Calculated properties

A sheet of TaMoSe4 (+3% uniaxial strain in its plane, at right angles to a shortest lattice vector, other dimensions held) was studied in rev-vdW-DF2, where its work function equals 5.7 eV.
Within GGA-PBE, a sheet of Hf2TiSe3Te3 is found to have a work function of 4.9 eV.
A two-dimensional crystal of titanium selenide (TiSe2) was studied in r²SCAN, where its work function equals 5.4 eV.
A two-dimensional crystal of AsBrV (under an in-plane biaxial strain of +3%) was studied in GGA-PBE (remark: doubtful), where its work function equals 4.1 eV.
A two-dimensional crystal of vanadium sulfide (VS2) (uniaxial strain εyy = +1.5%, y in-plane and ⊥ shortest lattice vector) was studied in RPBE, where its work function equals 5.8 eV.
Within DFT-LDA, a two-dimensional crystal of tungsten rhenium molybdenum oxide (W2ReMoO8) (under an in-plane biaxial strain of -0.75%) is found to have a work function of 5.2 eV.
A two-dimensional crystal of STe3Ti2 was studied in PW91, where its work function equals 5.2 eV.
Within DFT-LDA, a two-dimensional crystal of Ge2S2SeTe (under an in-plane biaxial strain of +1.6%) (remark: doubtful) is found to have a work function of 5.2 eV.
Within RPBE, a two-dimensional crystal of CSiSnZr (at the lattice parameters of PbSiCSn) (remark: doubtful) is found to have a work function of 4.1 eV.
Within HSE, a two-dimensional crystal of hafnium tungsten selenide (HfWSe4) (remark: doubtful: this k-mesh is coarse for a metal) is found to have a work function of 5.0 eV.
A two-dimensional crystal of niobium selenide (NbSe2) (at the lattice parameters of MoSe2) was studied in GGA-PBE, where its work function equals 5.4 eV.
A two-dimensional crystal of Nb2S3Se (at the lattice parameters of Mo2S3Se) was studied in HSEsol (remark: doubtful: this k-mesh is coarse for a metal), where its work function equals 6.1 eV.
A sheet of HfNbSe2Te2 was studied in GGA-PBE (remark: doubtful), where its work function equals 4.8 eV.
A two-dimensional crystal of SSeTe6Zr4 was studied in r2SCAN+D3(BJ), where its work function equals 5.0 eV.
A two-dimensional crystal of CoMnSeTe was studied in DFT-LDA (remark: doubtful), where its work function equals 4.1 eV.
A two-dimensional crystal of tungsten molybdenum rhenium sulfide (WMo2ReS8) was studied in optB86b-vdW, where its work function equals 4.4 eV.